First-principles data

compound	symmetry	case	method	remark	result
Ti5Au2Si2	Cmce	-	r2SCAN meta-GGA	-	electric field gradient (EFG) Vzz at gold nuclei -20.2 ×10²¹ V/m²; ηQ(Au) 0.90; absolute value of eQV_zz/h at the gold nucleus 268 MHz; maximum gold nuclear quadrupole resonance (NQR) frequency 151 MHz; electric field gradient (EFG) Vzz at silicon nuclei 1.62 ×10²¹ V/m²; ηQ(Si) 0.19
Zr2IrGe2	P4/mbm	-	r2SCAN meta-GGA	-	absolute value of eQV_zz/h at the iridium nucleus 274 MHz; maximum iridium nuclear quadrupole resonance (NQR) frequency 137 MHz; ηQ(Ge) 0.09
Ba2BiSbO6	R-3	La on Ba's site, in the growth that favours it most	r2SCAN with HSE06 band edges	-	formation energy ΔEf with the Fermi level at the center of the bandgap 0.79 eV
Ba4SrSn5O15	P4/mmm	free carriers (electrons)	HSE06 + SOC	-	S (600 K, doping 1e+18 cm⁻³) -383 uV/K; S (600 K, doping 1e+19 cm⁻³) -194 uV/K; S (600 K, doping 1e+20 cm⁻³) -52 uV/K
ilmenite-type LiNbO3	R-3	O vacancy, in the growth that favours it most	r2SCAN with HSE06 band edges	further charges may be stable	formation energy ΔEf with the Fermi level at the center of the bandgap -0.36 eV
Y3IrTe2	Immm	-	r2SCAN+rVV10	-	total DOS at the Fermi energy calculated with SOC 0.55 per eV per atom
ScIr2Ga2	P4/mbm	-	r2SCAN meta-GGA	-	absolute value of eQV_zz/h at the iridium nucleus 363 MHz; maximum iridium nuclear quadrupole resonance (NQR) frequency 183 MHz
ScMnGa4	Pmma	-	r2SCAN meta-GGA	-	electronic DOS at the Fermi energy 0.38 per eV per atom
Y5Te2	C2/c	-	r2SCAN+rVV10	-	total DOS at the Fermi energy calculated with SOC 0.73 per eV per atom
Ca4GeP4	P4_2/nmc	P_i	HSE06 hybrid DFT	-	charge-state transition level (0/+) referenced to the VBM 0.78 eV; charge-state transition level (0/+) under the CBM 0.03 eV
BaSO4	Pnma	at 300 K	r2SCAN meta-GGA	-	median phonon MFP for thermal transport 6.0 nm; median phonon lifetime (heat-carrying modes) 2.8 ps
Mg3ZnO4	P-43m	Co on Mg's site	r2SCAN with HSE06 band edges	further charges may be stable	luminescence band width at 300 K for capture of a hole by the defect with charge 0 0.59 eV
AuTe2Br	Cm	-	r2SCAN+rVV10	-	electric field gradient (EFG) Vzz at gold nuclei 27.0 ×10²¹ V/m²; ηQ(Au) 0.24; absolute value of eQV_zz/h at the gold nucleus 356 MHz; maximum gold nuclear quadrupole resonance (NQR) frequency 180 MHz
barium zinc niobate	P-3m1	hole transport	HSE06 + SOC	-	S (900 K, doping 1e+18 cm⁻³) 852 uV/K; S (900 K, doping 1e+19 cm⁻³) 653 uV/K; S (900 K, doping 1e+20 cm⁻³) 455 uV/K; S (900 K, doping 1e+21 cm⁻³) 258 uV/K
Li6AgU2N6	P-31c	-	r2SCAN meta-GGA	-	ΔEf -0.91 eV atom⁻¹
ZrPd14Au	P4/mmm	197Au Mössbauer parameters	r2SCAN meta-GGA	-	quadrupolar splitting for Au 0.27 mm/s; electric field gradient (EFG) Vzz at gold nuclei 2.53 ×10²¹ V/m²; ηQ(Au) 0.00